DFT results

| crystal | symmetry | system | functional | remark | ΔE_sub [eV] |
|---|---|---|---|---|---|
| Ca₂Au₃Bi | P6/mmm, #191 | substitutional Sr impurity at the Ca site (next to 12 Au and 2 Ca), sublattice concentration 1/12 | HSE | - | -0.10 |
| Sc₄Ru₂GaSn | R-3m, #166 | substitutional Al impurity at the Ga site, sublattice concentration 1/4 | optB86b-vdW | doubtful: it includes the strain energy of another functional's geometry | 0.29 |
| CsMg₂Cd₂As₃ | Pmmm, #47 | substitutional Ag impurity at the Cd site, sublattice concentration 1/8 | r²SCAN | - | 1.00 |
| SrPtGa | P-6m2 | Si substituting for Ga, 1 in 8 | SCAN | doubtful: it includes the strain energy of another functional's geometry | -0.15 |
| InAlBP₃ | Pmn2₁, #31 | substitutional Si impurity at the In site, sublattice concentration 1/4 | MACE-MPA-0+D3(BJ) (machine-learned potential) | - | -0.36 |
| Sr₂Rh₃Sn | R-3m, #166 | substitutional Ba impurity at the Sr site, sublattice concentration 1/8 | r²SCAN | - | 0.27 |
| Co₄InSe₈ | F-43m, #216 | substitutional Sn impurity at the In site, sublattice concentration 1/4 | HSE | - | 0.20 |
| MgZnSn | Cmc2₁, #36 | substitutional Co impurity at the Zn site, sublattice concentration 1/8 | PET-OMat-S (machine-learned potential) | - | -0.04 |
| Ba₃Hf₂ZrO₉ | P-3m1, #164 | substitutional Cl impurity at the O site (next to 1 Hf and 1 Zr), sublattice concentration 1/18 | vdW-DF2 | doubtful: it includes the strain energy of another functional's geometry | 4.38 |
| CdZn₃S₃Te | Cm, #8 | substitutional P impurity at the S site (site 3 of 3), sublattice concentration 1/12 | MACE-MPA-0 (machine-learned potential) | - | 1.02 |
| Cd5HgS3Se3 | Cm | In substituting for Cd (site 1 of 5), 1 in 15 | SCAN | doubtful: it includes the strain energy of another functional's geometry | 0.67 |
| SrPd₄Al₈ | C2/m, #12 | substitutional Pt impurity at the Pd site, sublattice concentration 1/8 | r2SCAN+SOC | doubtful: it includes the strain energy of another functional's geometry | -0.49 |
| Ca₂RuIr₃Si₄ | P-4m2, #115 | substitutional La impurity at the Ca site, sublattice concentration 1/8 | DFT-LDA | doubtful: it includes the strain energy of another functional's geometry | -0.58 |
| BaIn₂As₂ | P2/m, #10 | substitutional Se impurity at the As site (site 2 of 4), sublattice concentration 1/16 | r²SCAN | doubtful | -0.18 |
| A15 V₃Ge | - | substitutional In impurity at the vanadium site, sublattice concentration 1/24 | r²SCAN | - | 1.39 |
| ordered Mg₂Si₀.₂₅Ge₀.₇₅ | Pm-3m, #221 | substitutional P impurity at the Ge site, sublattice concentration 1/6 | LAK | doubtful: it includes the strain energy of another functional's geometry | -0.34 |